DFT results

* Y2Pd2Zn15 in No. 166: r2SCAN absorption of a small sphere in water (400 to 700 nm) 17 μm²/μm³, absorption of a small sphere in water (700 to 1350 nm) 3.6 μm²/μm³
* Ca2AgAu2 in No. 127: r2SCAN absorption of a small sphere in water (400 to 700 nm) 35 μm²/μm³, absorption of a small sphere in water (700 to 1350 nm) 5.7 μm²/μm³
* Au4SnSb in No. 216: r2SCAN absorption of a small sphere in water (400 to 700 nm) 10 μm²/μm³, absorption of a small sphere in water (700 to 1350 nm) 5.5 μm²/μm³
* Ca9In4N in No. 87: r2SCAN absorption of a small sphere in water (400 to 700 nm) 33 μm²/μm³, absorption of a small sphere in water (700 to 1350 nm) 8.0 μm²/μm³
* ordered Rh2As0.5P0.5 in No. 166: r2SCAN absorption of a small sphere in water (400 to 700 nm) 19 μm²/μm³, absorption of a small sphere in water (700 to 1350 nm) 7.7 μm²/μm³
* Ca2Zn3Ga4Sn in No. 115: r2SCAN absorption of a small sphere in water (400 to 700 nm) 9.5 μm²/μm³, absorption of a small sphere in water (700 to 1350 nm) 5.1 μm²/μm³
* Ta5Nb4Rh2 in No. 12: r2SCAN absorption of a small sphere in water (400 to 700 nm) 13 μm²/μm³, absorption of a small sphere in water (700 to 1350 nm) 3.0 μm²/μm³
* Zr6CoAs2 in No. 189: r2SCAN absorption of a small sphere in water (400 to 700 nm) 15 μm²/μm³, absorption of a small sphere in water (700 to 1350 nm) 4.2 μm²/μm³
* Sr2Pd3Al4Ge in No. 115: r2SCAN absorption of a small sphere in water (400 to 700 nm) 26 μm²/μm³, absorption of a small sphere in water (700 to 1350 nm) 4.5 μm²/μm³
* HfPd6Zn in P4/mmm: r2SCAN absorption of a small sphere in water (400 to 700 nm) 11 μm²/μm³, absorption of a small sphere in water (700 to 1350 nm) 4.9 μm²/μm³
* Sr2Rh4Bi3 in Cmce: r2SCAN absorption of a small sphere in water (400 to 700 nm) 22 μm²/μm³, absorption of a small sphere in water (700 to 1350 nm) 6.1 μm²/μm³
* YbMn2Ge2 in I4/mmm: r2SCAN absorption of a small sphere in water (400 to 700 nm) 13 μm²/μm³, absorption of a small sphere in water (700 to 1350 nm) 5.0 μm²/μm³
* Pd3ZnIn3 in No. 166: r2SCAN absorption of a small sphere in water (400 to 700 nm) 31 μm²/μm³, absorption of a small sphere in water (700 to 1350 nm) 2.4 μm²/μm³
* GaZrSe in No. 139: r2SCAN absorption of a small sphere in water (400 to 700 nm) 13 μm²/μm³, absorption of a small sphere in water (700 to 1350 nm) 7.0 μm²/μm³
* BaIrCuZn in R3m: r2SCAN absorption of a small sphere in water (400 to 700 nm) 19 μm²/μm³, absorption of a small sphere in water (700 to 1350 nm) 4.9 μm²/μm³
* VNi8B2 in C2/m: r2SCAN absorption of a small sphere in water (400 to 700 nm) 13 μm²/μm³, absorption of a small sphere in water (700 to 1350 nm) 3.2 μm²/μm³
* ScFeRh2 in Fm-3m: r2SCAN absorption of a small sphere in water (400 to 700 nm) 13 μm²/μm³, absorption of a small sphere in water (700 to 1350 nm) 4.3 μm²/μm³
* Zr3NbAl12 in P4mm: r2SCAN absorption of a small sphere in water (400 to 700 nm) 11 μm²/μm³, absorption of a small sphere in water (700 to 1350 nm) 4.3 μm²/μm³
* Y2Ni4PdGa3 in No. 115: r2SCAN absorption of a small sphere in water (400 to 700 nm) 19 μm²/μm³, absorption of a small sphere in water (700 to 1350 nm) 5.4 μm²/μm³
* Zr4Ta3 in No. 139: r2SCAN absorption of a small sphere in water (400 to 700 nm) 19 μm²/μm³, absorption of a small sphere in water (700 to 1350 nm) 3.7 μm²/μm³
* Rh2IrZn in No. 123: r2SCAN absorption of a small sphere in water (400 to 700 nm) 8.8 μm²/μm³, absorption of a small sphere in water (700 to 1350 nm) 2.6 μm²/μm³
* Ni4AlSi in No. 26: r2SCAN absorption of a small sphere in water (400 to 700 nm) 22 μm²/μm³, absorption of a small sphere in water (700 to 1350 nm) 4.6 μm²/μm³
* CaTa2Ru3 in No. 123: r2SCAN absorption of a small sphere in water (400 to 700 nm) 9.8 μm²/μm³, absorption of a small sphere in water (700 to 1350 nm) 3.8 μm²/μm³
* Ca2Pt8Si in No. 38: r2SCAN absorption of a small sphere in water (400 to 700 nm) 16 μm²/μm³, absorption of a small sphere in water (700 to 1350 nm) 4.3 μm²/μm³
* DyNiSn in P-62m: r2SCAN absorption of a small sphere in water (400 to 700 nm) 13 μm²/μm³, absorption of a small sphere in water (700 to 1350 nm) 3.5 μm²/μm³
* LaAg2 in No. 191: r2SCAN absorption of a small sphere in water (400 to 700 nm) 36 μm²/μm³, absorption of a small sphere in water (700 to 1350 nm) 3.5 μm²/μm³
* Pt3Cd2Ga in No. 166: r2SCAN absorption of a small sphere in water (400 to 700 nm) 17 μm²/μm³, absorption of a small sphere in water (700 to 1350 nm) 3.7 μm²/μm³
* MgAg3Au2 in No. 65: r2SCAN absorption of a small sphere in water (400 to 700 nm) 32 μm²/μm³, absorption of a small sphere in water (700 to 1350 nm) 1.1 μm²/μm³
* Y2Rh4GaSi3 in No. 115: r2SCAN absorption of a small sphere in water (400 to 700 nm) 21 μm²/μm³, absorption of a small sphere in water (700 to 1350 nm) 5.8 μm²/μm³
* Ti3C2 in No. 12: r2SCAN absorption of a small sphere in water (400 to 700 nm) 14 μm²/μm³, absorption of a small sphere in water (700 to 1350 nm) 5.9 μm²/μm³
* Y3AuO in No. 63: r2SCAN absorption of a small sphere in water (400 to 700 nm) 29 μm²/μm³, absorption of a small sphere in water (700 to 1350 nm) 6.3 μm²/μm³
* Hf2TiRu in P4/mmm: r2SCAN absorption of a small sphere in water (400 to 700 nm) 14 μm²/μm³, absorption of a small sphere in water (700 to 1350 nm) 5.1 μm²/μm³